the reaction Rh(acac)(cod)* + O* → Rh(cod)* + CH3C(O)2CHC(CH3)O* on Rh(100) (acac: acetylacetonate, cod: 1,5-cyclooctadiene) was studied in rev-vdW-DF2 (remark: this method missed its lab check; only an estimate, as no saddle converged), where its activation barrier from the separately adsorbed reactants equals 0.76 eV.